DFT results

1. gaseous Pt(PMe3), name: (trimethylphosphine)platinum: ωB97M-V//ωB97X-D3(BJ) (remark: more diffuse functions might bind the anion more) Pt(6s) character of the attached electron's orbital at the anion's equilibrium geometry 44 %, Pt(5d) character of the attached electron's orbital at the anion's equilibrium geometry 10 %, P(3p) character of the attached electron's orbital at the anion's equilibrium geometry 9 %, P(3s) character of the attached electron's orbital at the anion's equilibrium geometry 9 %, share of the attached electron's orbital in the relaxed anion not accounted for by the isolated atoms' occupied shells 26 %, root-mean-square orbital radius r_rms of the excess electron (relaxed anion) 2.7 angstrom